Calculated properties

- monoclinic RuSi2 [C2/m]: r2SCAN mean energy of a set of vacancies 1.64 eV
- monoclinic In2PdI8 [C2/m]: DD-r²SCANH with spin-orbit coupling excess of the least direct gap over the band gap by DD-r2SCANH 0.25 eV